formula, space group, method, result
BeI₄Sr, P2₁/c, r²SCAN+rVV10, ρ 4.57 g cm⁻³; energy above the convex hull of competing phases 11 meV/atom; cohesive energy 3.23 eV/atom
CuGe₆NiSc₇Zr, P1̄, r²SCAN, ρ 5.34 g cm⁻³; energy above the convex hull of competing phases 107 meV/atom; cohesive energy 4.87 eV/atom; density of states at the Fermi energy 0.69 per eV per atom
TaNbO5, Pmc21, r²SCAN+rVV10, ρ 6.86 g cm⁻³; energy above the convex hull of competing phases 33 meV/atom; cohesive energy 7.19 eV/atom
Cu₃₂MgO₃₂Sr₁₅, C2, B3LYP, ρ 5.20 g cm⁻³; energy above the convex hull of competing phases 18 meV/atom
Cs2Rb2Ge4Ta2O15, C2, GGA-PBEsol, ρ 5.13 g cm⁻³; energy above the convex hull of competing phases 42 meV/atom
BaCu₉Sc₂, R3̄m, r²SCAN, ρ 7.08 g cm⁻³; energy above the convex hull of competing phases 107 meV/atom; cohesive energy 3.82 eV/atom; density of states at the Fermi energy 0.59 per eV per atom
Mn₂Rh₂Sb, P3̄m1, r²SCAN, ρ 8.37 g cm⁻³; energy above the convex hull of competing phases 162 meV/atom; cohesive energy 4.31 eV/atom; density of states at the Fermi energy 0.44 per eV per atom
MgMnSc4Se8, F-43m, r²SCAN, ρ 4.27 g cm⁻³; energy above the convex hull of competing phases 0 meV/atom; cohesive energy 4.70 eV/atom